First-principles data

According to transition-state theory on optB88-vdW//r2SCAN+rVV10, the reaction O-H* + Hf(NMe2)4 → O-Hf(NMe2)3* + HNMe2 (Hf(NMe2)4 = tetrakis(dimethylamido)hafnium) at a full inhibitor layer of HCOOH (bound by HCOOH + OH* → CHO2* + H2O; 4.1 per nm²), less one molecule per cell, on a-SiO2 with a surface OH coverage of 4.1 per nm² (1.45 nm² surface unit cell, gas-phase pressure of 10 Pa) (remark: not checked against measurements; from a constrained structure, not a true saddle; one patch of a glass that a learned potential made; the slab has a lower form; with estimated vibrations) has a Arrhenius activation energy of the reaction from the adsorbed state (250 °C) of 0.02 eV, a log10 of the rate constant of the reaction from the adsorbed state in s⁻¹ (250 °C) of 12.9, a log10 of the reverse rate constant in s⁻¹ (250 °C) of 3.0 and a log10 of the reaction probability per collision (250 °C) of 0.0.
At the HSE06 level, O interstitial in amorphous In-Ga-Zn-O (In:Ga:Zn = 1:1:2) (site hosting a peroxide anion at net defect charge 0, cation–O distances 1.96 Å (Ga) and 2.06 Å (Zn) for one atom, 1.88 Å (Ga) and 1.93 Å (Zn) for the other) (remark: a learned potential made the glass; not checked against measurements, and a related check on crystals missed; one site in one model) shows a transition level above valence band (0/-2) of 1.03 eV.
At the LAK on r2SCAN geometries level, the 96 O atoms in amorphous InGaZnO4 cooled from the melt at 270 K/ps (quenched structure 2, no defects) (remark: such values missed their lab check; a learned potential made the glass) shows a mean size of the quadrupole coupling C_Q of ¹⁷O (over all) of 3.76 MHz, a mean size of the quadrupole coupling C_Q of ¹⁷O (over the 57 bonded to 3 metals) of 4.41 MHz and a mean size of the quadrupole coupling C_Q of ¹⁷O (over the 39 bonded to 4 metals) of 2.81 MHz.
At the PBE0-D3(BJ)//ωB97X-D3(BJ) level, the gas-phase dissociative ionization e⁻ + HfF4(NHMe2) → HfF3(NHMe2) + F⁺ + 2 e⁻ (remark: not checked against measurements) shows a thermochemical threshold energy at 0 K of 24.28 eV.
According to r²SCAN, nitrogen substituting for oxygen in amorphous indium gallium oxide with In:Ga = 1:1 (on a host O site, original nearest neighbours Ga (1.84 Å), Ga (1.84 Å) and In (2.18 Å)) (remark: a learned potential made the glass; not checked against measurements, and a related check on crystals missed; a single hole may be bound too weakly; one site in one model; includes a lasting rearrangement of the glass) has a transition level below conduction band (+1/0) of 0.36 eV and a transition level above valence band (+1/0) of 1.38 eV.
At the HSE06 on r2SCAN geometries level, an O atom (bonded to 3 Ga; 2.08 Å from the defect) at interstitial H (charge -1; as a hydroxyl; nearest metals Ga at 2.6 Å, Zn at 2.7 Å, Ga at 3.1 Å, Ga at 3.2 Å and Ga at 3.3 Å) in non-crystalline Ga-Zn oxide of metal composition Ga:Zn = 5:1 (remark: such values missed their lab check; a learned potential made the glass; metals trap two of the electrons, and in HSE06 such forms are almost never as stable as charge +1; includes a lasting rearrangement of the glass) shows a quadrupole coupling C_Q of ¹⁷O of 3.00 MHz.
According to optB88-vdW//rev-vdW-DF2, HCl* → Cl* + H* on CO-precovered Ir(111) (5.8 CO/nm²) (surface cell area 1.03 nm²) (remark: the same calculation in rev-vdW-DF2 missed its lab check on clean surfaces' barriers; any barrier to entering the layer is left out) has an energy of the transition state relative to the gas-phase reactant of -0.23 eV.
At the r2SCAN+rVV10//rev-vdW-DF2 level, a layer of adsorbed cyclopentadienyl (Cp) on the Al-terminated (110) surface of Al3Ti (surface cell area 1.87 nm²) (remark: not checked against measurements) shows a mean formation energy per adsorbate (0.5 per nm², against CH4(g) and H2(g)) of 5.94 eV, a mean formation energy per adsorbate (1.1 per nm², against CH4(g) and H2(g)) of 5.95 eV, a mean formation energy per adsorbate (1.6 per nm², against CH4(g) and H2(g)) of 5.96 eV, a mean formation energy per adsorbate (2.1 per nm², against CH4(g) and H2(g)) of 5.97 eV, a mean formation energy per adsorbate (2.7 per nm², against CH4(g) and H2(g)) of 6.04 eV and a mean formation energy per adsorbate (3.2 per nm², against CH4(g) and H2(g)) of 6.12 eV.